DFT-r2SCAN run on CoPt5Zn4 (P4/mmm, tetragonal) finished: interband ε2 (3 eV) = 12, interband ε2 (5 eV) = 6.4